Computed values

1. monoclinic ZrO2 (P21/c), Ge on Zr's site, neutral: r2SCAN meta-GGA smallest eigenvalue of the on-site force-constant matrix of Ge 16.1 eV/Å², on-site IFC of Ge (intermediate axis) 21.5 eV/Å², maximum principal value of the onsite force-constant tensor Φii of the germanium atom 25.0 eV/Å²